Simulation summary

We ran r²SCAN on the Y3Pd12Bi (113) surface (P4/mmm, tetragonal) and found that its surface energy σ is 1.5 J m⁻². We ran r²SCAN on the pyrochlore lutetium digermanate (331) surface (Fd-3m, cubic) (remark: may be polar) and found that its surface energy σ is 1.7 J m⁻². When the (110) surface of Rb2LiFeF6 (Fm-3m) is calculated with r²SCAN+U, the surface energy σ is 0.4 J m⁻². When the Co5Ru11 (101) surface (P4/mmm, tetragonal) is calculated with r²SCAN, the surface energy σ is 2.3 J m⁻². We ran r²SCAN on the SrPtSi (201) surface (P213, cubic) and found that its surface energy σ is 1.2 J m⁻². We ran r²SCAN on the SrCaMgWO6 (010) surface (Pc, monoclinic) and found that its surface energy σ is 1.2 J m⁻². We ran r²SCAN on the (-111) surface of Na4Bi2O5 (P-1) and found that its surface energy σ is 0.3 J m⁻². We ran r²SCAN on the ScIr7 (331) surface (Fm-3m, cubic) and found that its surface energy σ is 2.8 J m⁻².